First-principles data

According to r2SCAN meta-GGA, FeIr7 (Fm-3m) (at 10 GPa) (remark: not the ground state) has an atomic volume of 13.7 Å3/atom.
At the DFT (PBEsol) level, CaHP (Pnma) shows an atomic volume of 17.0 Å3/atom.
According to MACE-MPA-0 (machine-learned potential), tetragonal Hf3TiPd2 (P4mm, no. 99) (-0.8% isotropic strain within the (001) plane) (remark: without LO-TO splitting) has a highest-frequency Γ mode without LO–TO splitting of 235 1/cm.
At the r2SCAN+SOC level, CrN (P-62m) shows a magnetization M of 0.62 Bohr magnetons per atom.
At the OFR2 level, tetragonal Ba2HfZrN4 (I-4, no. 82) shows a hole effective mass m_h* harmonically averaged over directions of 0.866 m0 and a ΔE_mix vs. I-42d BaZrN2 and I-42d BaHfN2 of 0.587 meV atom⁻¹.
According to rVV10, orthorhombic YSBr (Pmmn, no. 59) has a formation energy from the elements of -2.26 eV atom⁻¹.
At the MS-PBEl level, YScZr (I4mm) shows a density of electronic states g(E) within roughly 0.2 eV on either side of the Fermi level of 1.615 states/eV per atom and an average v_F of 2.214 10⁵ m/s.
According to MACE-MPA-0 (machine-learned potential), CaMgAu2Ga (I-4m2) has a shear modulus (VRH average) of 11.84 GPa, an E_VRH of 33.23 GPa, a c11 of 59.01 GPa, a c12 of 55.62 GPa, a c13 of 49.98 GPa and a c33 of 96.69 GPa.
At the WC level, TiRuFeGe (F-43m) shows a formation energy from the elements of -0.59 eV atom⁻¹.
At the DFT (PBEsol) level, tetragonal Sr2CuO4 (I4/mmm, no. 139) (pressure: 4 GPa) shows an atomic volume of 12.4 Å3/atom.
According to PBEsol+SOC, monoclinic RbNa2Ce3S6 (C2/m, no. 12) has a magnetization M of 0.24 Bohr magnetons per atom.
At the HSE06 hybrid DFT level, La3Lu3Bi2O6 (Cm) shows a hole effective mass m_h* harmonically averaged over directions of 0.292 m0 and a ΔE_mix vs. C2/m La3BiO3 and C2/m Lu3BiO3 of 36.05 meV atom⁻¹.